Crystal  Space group  Case  Method  Remark  Result
monoclinic ZrO₂  -  pair made of a Ge atom occupying a Zr lattice site and a Si atom occupying a Zr lattice site, most stable configuration of each charge state  hybrid DFT (HSE06)  not checked against measurements  relaxation volume at charge -2, Fermi level at the top of the valence band 13.0 Å³; relaxation volume for q = -2, EF at the CBM 14.1 Å³; rate of change of the formation energy with equibiaxial tensile strain in (001), charge -2, Fermi level at the top of the valence band -91 meV/%; strain sensitivity of the charged-state formation energy at the VBM, q = -2, uniaxial tensile stress along [100], signed per unit tensile strain -123 meV/%
4H-SiC  -  pair made of a Be atom occupying a Si lattice site and a Mg atom occupying a Si lattice site, most stable configuration of each charge state  DFT (r2SCAN)  the spin is unsure; not checked against measurements  relaxation volume at charge -1, Fermi level at the top of the valence band 5.8 Å³; relaxation volume for q = -1, EF at the CBM 5.4 Å³; rate of change of the formation energy with equibiaxial tensile strain in (001), charge -1, Fermi level at the top of the valence band -29 meV/%; strain sensitivity of the defect formation energy under [100] uniaxial tensile stress, signed minimum over orientations (q = -1, Fermi level at VBM) -57 meV/%; upper limit over orientations of the formation energy vs. tensile strain slope, uniaxial stress along [100], charge -1, Fermi energy at the valence band edge 54 meV/%
ferroelectric orthorhombic HfO₂  -  pair made of a Sc atom occupying a Hf lattice site and an O monovacancy, most stable configuration of each charge state  DFT (r2SCAN)  not checked against measurements  relaxation volume at charge +1, Fermi level at the top of the valence band 0.4 Å³; relaxation volume for q = +1, EF at the CBM 2.2 Å³; rate of change of the formation energy with equibiaxial tensile strain in (001), charge +1, Fermi level at the top of the valence band 43 meV/%; strain sensitivity of the charged-state formation energy at the VBM, q = +1, uniaxial tensile stress along [100], signed per unit tensile strain 9 meV/%
alpha-quartz SiO2  P3221  Hf on Si's site next to interstitial H, in its lowest form at each charge  DFT (r2SCAN)  not checked against measurements  relaxation volume at charge -1, Fermi level at the top of the valence band 28.8 Å³; relaxation volume for q = -1, EF at the CBM 13.9 Å³; rate of change of the formation energy with equibiaxial tensile strain in (001), charge -1, Fermi level at the top of the valence band -105 meV/%; strain sensitivity of the defect formation energy under [100] uniaxial tensile stress, signed minimum over orientations (q = -1, Fermi level at VBM) -82 meV/%; upper limit over orientations of the formation energy vs. tensile strain slope, uniaxial stress along [100], charge -1, Fermi energy at the valence band edge -9 meV/%
VC  Fm-3m  F trapped at a vacancy of C, F next to 6 V and 12 C  DFT (r2SCAN)  run without spin, though r2SCAN would give the crystal moments; rough, from a coarse k-mesh  defect relaxation volume 4.5 Å³
rutile GeO₂  -  pair made of a Ga atom occupying a Ge lattice site and a H interstitial, most stable configuration of each charge state  DFT (r2SCAN)  not checked against measurements  relaxation volume in charge state 0 5.1 Å³; biaxial strain coefficient of the formation energy, (001) plane, tensile strain positive, charge state q = 0 -106 meV/%; strain derivative of the defect formation energy for uniaxial stress along [100] (tensile strain positive), charge state 0, minimum over defect orientations -65 meV/%; rate of change of the formation energy with uniaxial-stress tensile strain along [100], q = 0, highest value over orientations 10 meV/%
α-Al₂O₃  -  pair made of a C atom occupying an O lattice site and a N atom occupying an O lattice site, most stable configuration of each charge state  DFT (r2SCAN)  not checked against measurements  relaxation volume at charge -1, Fermi level at the top of the valence band 7.6 Å³; relaxation volume for q = -1, EF at the CBM -0.3 Å³; rate of change of the formation energy with equibiaxial tensile strain in (001), charge -1, Fermi level at the top of the valence band -351 meV/%; strain sensitivity of the defect formation energy under [100] uniaxial tensile stress, signed minimum over orientations (q = -1, Fermi level at VBM) -159 meV/%; upper limit over orientations of the formation energy vs. tensile strain slope, uniaxial stress along [100], charge -1, Fermi energy at the valence band edge -79 meV/%
GaP  -  Ag atom occupying a Ga lattice site, most stable configuration of each charge state  DFT (r2SCAN)  the spin is unsure; not checked against measurements  relaxation volume in charge state 0 4.2 Å³; minimum dE_f/dε over defect orientations for biaxial tensile strain in the (001) plane, charge state 0 -60 meV/%; (dE_f/dε_∥)_max over orientations, (001) biaxial strain, tension positive, q = 0 -10 meV/%; strain derivative of the defect formation energy for uniaxial stress along [110] (tensile strain positive), charge state 0, minimum over defect orientations -67 meV/%; rate of change of the formation energy with uniaxial-stress tensile strain along [110], q = 0, highest value over orientations 8 meV/%